Calculated properties

Calculations on L12 Rh3Ta(110) with DFT (r2SCAN) yield a work function of 4.26 eV.

With DFT (r2SCAN), we obtain for the (111) surface of antiperovskite Ti3InC (Pm-3m) a work function of 4.67 eV.

With DFT (r2SCAN), we obtain for Cu3Pt4Si(001) (I4/mmm) a work function of 4.54 eV.

Calculations on the (012) surface of Ni2V4O9 (P-1) with DFT (r2SCAN) yield a work function of 4.41 eV.

Calculations on PdHf3N(010) (Cmcm) with DFT (r2SCAN) yield a work function of 4.51 eV.

With DFT (r2SCAN), we obtain for AgCu4Sr(201) (Cmmm) a work function of 3.37 eV.

Calculations on In2Ag5(110) (Cccm) with DFT (r2SCAN) yield a work function of 4.34 eV.

With r2SCAN+rVV10, we obtain for the (130) surface of Zr4PbC2 (Cmcm) a work function of 3.75 eV.

With DFT (r2SCAN), we obtain for beta-Rh2As(100) a work function of 4.75 eV.

Calculations on NiZrHfP(100) (P2_1/m) (spin polarisation off) with DFT (r2SCAN) yield a work function of 4.23 eV.

With r2SCAN+rVV10, we obtain for In2La4O(112) (I4/mmm) a work function of 3.38 eV.

Calculations on Ir4Co(100) (I4/m) with DFT (r2SCAN) yield a work function of 5.00 eV.